Computed values

Calculations on In5P3Te3 [Pmm2] with r²SCAN+rVV10 yield an atomic volume of 29.9 Å3/atom.
Calculations on MgHg4Te5 [I-4m2] with HSE06 hybrid DFT yield an atomic volume of 35.0 Å3/atom.